DFT results

When BiInO2 in R-3m is calculated with r2SCAN+rVV10, the density is 8.89 g/cm³, the E_hull (compound itself excluded from the hull) is 60 meV/atom, the cohesive energy is 4.14 eV atom⁻¹ and the Fermi-level density of states is 0.13 per eV per atom.
When Ag2NiMnO4 in P2/m is calculated with r2SCAN+U, the volume is 11.8 Å3/atom.
When the (210) face of Mg6GeN2Se in Fm-3m is calculated with r2SCAN (remark: may be polar), the E_surf is 1.33 J/m².
When BaLa2PtO5 in P4/mbm is calculated with r2SCAN, the elastic shear modulus is 50 GPa and the elastic modulus (E) is 133 GPa.
We ran an optimally tuned hybrid (PBE-based) on BPON2 in Cc and found that its excess of the minimum direct energy gap over E_g as predicted by the optimally tuned hybrid is 0.05 eV, its optimally tuned α_SR is 30.0 % and its ⟨r²⟩ − ⟨r⟩² of the Wannier function used for tuning is 1.14 Å².
We ran r2SCAN+rVV10 on the (01-11) face of BeGaAsTe in P3m1 (remark: may be polar) and found that its E_surf is 0.78 J/m².
We ran Boltzmann equation in PET-MAD, on a structure that the potential relaxed and DFT didn't on BaSeS in Ima2 (temperature: 300) and found that its relative coherence contribution to the lattice thermal conductivity at 300 K (BTE, machine-learned potential) is 4.15 %, its fraction of the scattering of heat-carrying phonons arising from four-phonon (4ph) processes at 300 K in a Boltzmann transport calculation with a machine learning interatomic potential (MLIP) is 8.9 %, its cutoff MFP giving half of the total lattice thermal conductivity at 300 K by the BTE with a machine-learned force field is 23.8 nm, its a-axis lattice thermal conductivity at 300 K (BTE, machine-learned potential) is 2.29 W m-1 K-1, its MLIP-BTE κ_l ∥ b at 300 K is 2.40 W m-1 K-1 and its κ_L along c at 300 K (MLIP-BTE) is 2.51 W m-1 K-1.
When Sb2Te2S in R3m is calculated with HSE06, the theoretical smallest valence-to-conduction band separation at the same k-point is 0.89 eV.
We ran r2SCAN+rVV10 on MgHg2S3 in Imm2 and found that its lattice thermal conductivity κ_a at 300 K from r2SCAN BTE calculations is 1.61 W m-1 K-1, its κ_ph(300 K) parallel to b from the Peierls–Boltzmann equation at the r²SCAN level is 0.48 W m-1 K-1, its c-axis lattice thermal conductivity at 300 K from the Boltzmann transport equation with r2SCAN is 0.66 W m-1 K-1, its mean free path above which phonons carry half of the heat at 300 K (Boltzmann transport, r²SCAN) is 7.0 nm, its direction-averaged phonon thermal conductivity of the isotopically pure crystal at 300 K from the Boltzmann transport equation with r2SCAN is 0.92 W m-1 K-1 and its proportion of heat-carrying phonon scattering due to four-phonon interactions in an r2SCAN BTE calculation at 300 K is 33.6 %.
We ran HSE06, on the structure from r2SCAN+U, of the electrons alone, at long wavelengths on MnTe2O5 in Pbcn and found that its Δn is 0.064 and its n is 2.028.
When Si16BC14N in Pmm2 is calculated with r2SCANh, the magnetic moment per atom is 0.00 Bohr magnetons per atom.
When GaAsHI in P3m1 is calculated with r2SCAN+rVV10, the density is 4.61 g/cm³, the E_hull (compound itself excluded from the hull) is 51 meV/atom and the cohesive energy is 2.75 eV atom⁻¹.